DFT results

| Compound | Symmetry | Case | Theory | Remark | Result |
|---|---|---|---|---|---|
| an S vacancy near the interface of amorphous HfO2 on monolayer MoS2 | - | 1.5 Å into the monolayer MoS2 from interface 1, at a site bonded to 3 Mo | HSE06+D3(BJ) | one site in one model; a nearby site is lower; a lower state of another sort isn't counted; a broken-symmetry spin state; this method missed its lab check | defect level (-1/-2) above EV of a-HfO2 2.81 eV; Ec − E(-1/-2), amorphous HfO2 2.75 eV |
| pristine copper (111) substrate | - | Si atom (bonded to 3 N and C) of intact adsorbed SiMe(NMe2)3, coverage 1.14 × 10¹⁴ cm⁻² | r2SCAN ΔSCF on r2SCAN+rVV10 geometries | not checked against measurements; the hole is probably overscreened in this small cell | core-level Si 2p3/2 binding-energy shift (relative to Si bonded to 3 N and C in gaseous SiMe(NMe2)3, after adding the adsorbate-free surface's work function) 0.89 eV; final-state (screening) part of the Si 2p3/2 shift (relative to Si bonded to 3 N and C in gaseous SiMe(NMe2)3, after adding the adsorbate-free surface's work function) -1.66 eV |
| 4H-SiC | P6_3mc, No. 186 | vacancy-Ge pair (Va_C–Ge_Si), hk configuration, Si(h) and C(k) sites, total magnetic moment 1 μ_B for q = -1 and 0 μ_B for q = -2 | DFT-HSE06 | such values missed their lab check | Franck–Condon energy EFC in final charge state -1, from the ground-state geometry of initial charge state -2 0.61 eV; dimensionless Huang–Rhys coupling constant S for the defect relaxing in charge state -1 from its charge -2 geometry 22; effective phonon frequency ħΩ for charge state -1 in the -1/-2 configuration coordinate diagram 25 meV; Franck–Condon energy EFC in final charge state -2, from the ground-state geometry of initial charge state -1 0.70 eV; dimensionless Huang–Rhys coupling constant S for the defect relaxing in charge state -2 from its charge -1 geometry 19; effective phonon frequency ħΩ for charge state -2 in the -1/-2 configuration coordinate diagram 33 meV |
| monoclinic ZrO2 | P21/c | C on O's site, on the O site with 3 Zr neighbours at a mean 2.09 Å, net spin 1 μB at charge +3 and 2 μB at charge +2 | DFT-HSE06 | it has rearranged away from the named sites; one charge is never the lowest (negative U); the spin is unsure | configuration coordinate displacement ΔQ for the +3/+2 transition 5.92 amu^½ Å; max. atomic displacement, +3/+2 1.03 Å |
| shorted metal-ferroelectric-metal structure of Pca2_1 Hf0.5Zr0.5O2(001) with Ta-terminated TaN(111) as top and bottom electrodes | - | 8 cation planes thick, ordered alloy, rock-salt TaN strained to fit the film, abrupt single-domain model, polarization counted from cubic fluorite, with 1/2 O removed and 1/2 N added for each outermost cation at its top interface, polarized toward the top interface | r2SCAN+rVV10 | not checked against measurements; an electrode reconstructed | out-of-plane strain at the film centre with respect to bulk constrained to the same in-plane lattice 0.2 % |
| silicon (100) surface, initially bare with p(2×2) buckled dimers, with 13.5 × 10¹⁴ F atoms/cm² adsorbed | - | A = 1.18 nm² per surface cell | HSE06//r2SCAN+rVV10 | a rebuilt layer, which a real surface needn't reach; r2SCAN+rVV10 missed its lab check on level shifts | valence band maximum of the slab's upper half relative to vacuum -7.01 eV; vacuum-referenced CBM projected on the upper half of the slab -5.04 eV |
| hydroxylated monoclinic HfO2(-111) surface (2.3 terminal OH/nm², 2.3 bridging OH/nm²) | - | surface Hf atom (bonded to 6 O, and to F of the adsorbate; 1.6 Å below the adsorbate-free surface's top heavy atom) beside intact adsorbed SiF2, coverage 0.76 × 10¹⁴ cm⁻² | PBEsol ΔSCF on r2SCAN+rVV10 geometries | its lab check passed, but had no case like this; its calibration, in a metal, may not carry over; less sure for a transition metal in a compound | Hf 4f7/2 core-level binding energy (CLBE, from the surface's pre-adsorption vacuum level, aligned to one measured peak) 21.36 eV |
| paraguanajuatite (Bi2Se3) | - | Pt interstitial (Pt_i) | DD-RSH-CAM | a lower state may be missing; spin-orbit coupling matters here, and is left out; less sure for a partly filled d or f shell; a charge may not be stable; this method missed its lab check | ε(3+/4+) − Ev 0.01 eV; Ec − ε(3+/4+) 0.73 eV; ε(2+/3+) − Ev 0.07 eV; Ec − ε(2+/3+) 0.68 eV |
| adsorbate-free β-Si3N4(10-10) | - | Al atom (in AlCl; bonded to Cl, and to 3 N of the surface) of reacted AlCl3 (split into AlCl (on N) and 2 × Cl (on Si)), coverage 0.76 × 10¹⁴ cm⁻² | r2SCAN ΔSCF on r2SCAN+rVV10 geometries | its lab check passed, but had no case like this; its calibration, in a metal, may not carry over; other products may be lower | Al 2p3/2 core-level binding energy (CLBE, from the surface's pre-adsorption vacuum level, aligned to one measured peak) 80.25 eV |
| rutile SnO2(110), hydroxylated with 4.7 terminal OH/nm² and 4.7 bridging OH/nm² | - | reaction O-H* + SnCl2 → O-SnCl* + HCl (first ligand exchange), lateral cell area of 1.29 nm² | r2SCAN+rVV10 | not checked against measurements; other bonds change too; sensitive to the slab's thickness | adsorption energy prior to reaction, negative for binding -1.42 eV |
| non-crystalline Ga-Zn oxide of metal composition Ga:Zn = 5:1 | - | O atom (bonded to 3 Ga; 2.83 Å from the defect) (the lower in shift of 2 such) at an O vacancy holding one H (charge -1; as H on metal; the missing O was bonded to 2 Ga and 1 Zn; nearest metals Ga at 1.6 Å, Ga at 1.6 Å, Zn at 2.3 Å, Ga at 2.9 Å and Ga at 3.1 Å) | DFT-r2SCAN | not checked against measurements; a learned potential made the glass; metals trap two of the electrons; without the cell's charged background, about 0.2 eV higher per unit of positive charge; with the core hole its sign may differ | initial-state O 1s binding energy relative to the average for oxygen in the defect-free film 0.17 eV; initial-state O 1s core-level binding energy shift relative to the same atom in the defect-free structure -0.10 eV |
| (001) surface of monoclinic WO3, bare at first, after ligand exchange of 0.9 O per nm² at a ratio of 2 F per O | - | removal of one surface atom as WO2F2(g), A = 1.08 nm² per surface cell | r2SCAN+rVV10 | not checked against measurements; an upper bound | ΔE_removal at the most favorable site found, with any ligands drawn from the surface 4.69 eV |
| a single Ta adatom on Pt(111) under 1.5% of biaxial tension | - | - | RPBE | not checked against measurements | adatom migration barrier for hopping in the most favorable direction 0.304 eV |
| Fe | Im-3m | in shear on (110) along [001], other stresses relaxed | DFT-r2SCAN | functionals differ widely for this metal | Cauchy shear stress at 21% shear strain 14.8 GPa |
| product complex of the gas-phase ligand exchange Ni(tmeda)Cl2 + Al(C2H5)3 → Ni(tmeda)(C2H5)Cl + Al(C2H5)2Cl | - | triplet; tmeda: tetramethylethylenediamine | ωB97X-D3(BJ) | - | aluminum–chlorine distance for the bond that the reaction forms 2.24 Å; bond order (Mayer) of the Al–Cl bond formed on going from reactants to products 0.74 |
| pristine Ge(100) in the p(2×2) buckled-dimer reconstruction after an uptake of 3.1 F atoms nm⁻² | - | recoil ejection of GeF from the surface, T = 0 K, supercell area 1.28 nm², one trajectory following a 5.666 eV outward normal recoil of the whole GeF species, with its Ge atom 1.67 Å deeper than the topmost atom and 3 Ge–Ge bonds to the surface | r2SCAN molecular dynamics | - | highest force resisting detachment of GeF from the surface 3.23 eV/Å; GeF rise at max. force 0.97 Å; polar ejection angle θ of GeF at the moment of escape 18 °; in-plane translational energy of GeF on leaving the surface 0.05 eV; KE_rot + KE_vib of GeF as it clears the surface 0.12 eV; total kinetic energy of the slab atoms at the moment the GeF comes clear 0.34 eV |